Calculated properties

gas-phase reaction [AlH2(NMe2)]2 → 2 AlH2(NMe2) | a collision-limit estimate on ωB97M(2)//PBE0-D3(BJ) (remark: not checked against measurements) | upper bound on log10(k∞/s⁻¹) at 200 °C: -5.5 | upper bound on log10(k∞/s⁻¹) at 300 °C: -1.2 | upper bound on log10(k∞/s⁻¹) at 400 °C: 1.8
Co at the Σ7 (0001) twist grain boundary in hcp Ru, substituting on the most compressed Ru site, one solute atom per 1.33 nm² | r2SCAN (remark: this method missed its lab check) | E_seg relative to a substitutional site in bulk Ru (negative if bound): -0.14 eV
gas-phase reaction RuCpEt(CO)2 + HF → RuEtF(CO)2 + CpH | ωB97M-V//PBE0-D3(BJ) (remark: not checked against measurements) | reaction enthalpy at 298 K: 162.5 kJ mol⁻¹ | Gibbs free energy change of the reaction at 298 K and 1 bar: 146 kJ mol⁻¹ | Gibbs free energy change of the reaction at 500 K and 1 bar: 135 kJ mol⁻¹ | Gibbs free energy change of the reaction at 700 K and 1 bar: 125 kJ mol⁻¹
N occupying the oxygen site in a-InGaZnO4 cooled from the melt at 270 K/ps, substituting for O that had bonds to Ga (1.84 Å), Zn (2.05 and 2.18 Å) and In (2.14 Å), n-type limit (E_F at CBM), ½N2 and ½O2 reservoirs | r2SCAN (remark: a learned potential made the glass; not checked against measurements, and a related check on crystals missed; one site in one model) | E_f (q = -1): 4.03 eV
surface reaction MoO2Cl2_ads → MoO2Cl_ads + Cl_ads on Mo(110) with 7.1 × 10¹⁴ cm⁻² of preadsorbed NH, cell cross-section 1.12 nm^2 | harmonic transition-state theory on rev-vdW-DF2 (remark: this method missed its lab check on clean surfaces' barriers; the layer has a lower arrangement that the search missed; the layer rearranges into a higher form than its reference, and a lower one may exist; the search may have missed a lower arrangement of the layer; may be too fast, as any rise to the separated fragments isn't counted) | log10 of the reactive sticking coefficient at 300 °C, neglecting site blocking by the layer: 0.0
the gas-phase dissociative ionization e⁻ + Hdmap → CH3CH(CH2)OH + NMe2⁺ + 2 e⁻, parent molecule: 1-dimethylamino-2-propanol | B2GP-PLYP-D3(BJ)//ωB97X-D3(BJ) (remark: this method's mean absolute error is over its lab check's limit; a ground state's spin is unsure; the ion is taken intact, though it has a lower isomer) | thermochemical threshold E_th(0 K): 12.17 eV
reaction Rh(CH2CHCH2)(CO)2(g) + 17/2 O3(g) → Rh(s) + 3 CO2(g) + 2 CO(g) + 17/2 O2(g) + 5/2 H2O(g) | r2SCAN+rVV10//rev-vdW-DF2 (remark: this method missed its lab check, putting depositions too far uphill) | ΔE_rxn (electronic): -31.95 eV | Gibbs free energy of reaction at 200 °C and 1 bar partial pressure of each gas: -36.20 eV | Gibbs free energy of reaction at 300 °C and 1 bar partial pressure of each gas: -37.10 eV | Gibbs free energy of reaction at 400 °C and 1 bar partial pressure of each gas: -37.98 eV
hydroxylated m-HfO2(-111) termination (per nm²: 2.3 terminal OH, 2.3 μ-OH, 2.3 H2O), surface Hf atom (bonded to 6 O; 2.1 Å below the surface's top heavy atom; one of 3 alike) | HSE06 ΔSCF on r2SCAN+rVV10 geometries (remark: its lab check passed, but had no case like this; its calibration, in a metal, may not carry over; less sure for a transition metal in a compound) | Hf 4f7/2 BE (vs. E_vac, one-point calibration to experiment): 21.13 eV
gaseous SiH2Me, name: dihydrido(methyl)silicon | ωB97X-D3(BJ) | centre-to-ligand Si–H distance: 1.489 Å | distance between the silicon and carbon atoms: 1.878 Å | C-Si-H bond angle: 111 degrees | ∠H–Si–H: 109 degrees
amorphous Si3N4 with 4.3 NH2 and 4.3 NH per nm², reaction N-H* + GeCl4 → N-GeCl3* + HCl, 1.16 nm² cell, gas at 10 Pa | transition-state theory on optB88-vdW//r2SCAN+rVV10 (remark: r2SCAN+rVV10 missed its lab check on sticking probabilities; its edge-sharing tetrahedra may be unusually reactive; one patch of a glass that a learned potential made; the adsorbed by-product has given its proton to another atom; the slab has a lower form) | decadic logarithm of the reverse reaction rate constant, k in s⁻¹, at 250 °C: 11.3
wurtzite ZnO (P63mc), Ru on Zn's site, charge +3, spin 1/2, about Cs symmetry, nucleus: Zn with 4 O at 1.96 to 2.08 Å, 3.42 Å from the atom with the most spin | HSE06 (remark: the isotropic part lacks core polarization) | ⁶⁷Zn A-tensor principal value closest to zero: 2.23 MHz | principal component of A(⁶⁷Zn) with the second-largest absolute value: 2.47 MHz | zinc-67 hyperfine interaction along the principal axis of strongest coupling: 4.85 MHz
SiH3(NEt2) adsorbed on bare Si(100), with buckled dimers (p(2×2)), coverage 0.85 per nm², intact | HSE06-D3//r2SCAN+rVV10 (remark: the same calculation in r2SCAN+rVV10 missed its lab check; at best metastable, as a reacted form is lower in r2SCAN+rVV10) | adsorption energy, defined as E(adsorbate/surface) − E(surface) − E(free adsorbate): -1.96 eV
RuAl (Pm-3m, no. 221), Ta diffusing by the vacancy mechanism, substitutional on the Al site, paired with V_Al | r2SCAN (remark: not checked against measurements; activation energies built on it missed their lab check) | 3D migration barrier: 4.33 eV | highest saddle-point energy for solute jumps, relative to the most stable solute–vacancy pair: 4.33 eV
MoPt (Pmma, no. 51) | PBEsol (remark: not checked against measurements) | electron-phonon coupling constant λ: 0.516 | λ_tr along the a axis: 0.508 | transport electron-phonon coupling constant λ_tr along b: 0.611 | c-axis transport electron–phonon coupling constant: 0.503 | logarithmically averaged phonon energy ħω_log: 19.3 meV
bare Cu(111) surface, ordered monolayer of the phosphonic acid C8H19O3P (R-PO(OH)2 → RPO3* + H2, R = octyl), coverage 4.55 molecules nm⁻², 1 per surface cell | r2SCAN+rVV10 on rev-vdW-DF2 geometries (remark: this kind of calculation missed its lab check; such changes were mostly too negative) | coating-induced work function change: -1.18 eV
MoOCl4* + Si* → MoOCl3* + SiCl* on Si-terminated Mo5Si3(110) | rev-vdW-DF2 (remark: this method missed its lab check) | barrier height from the separately adsorbed reactants: 1.01 eV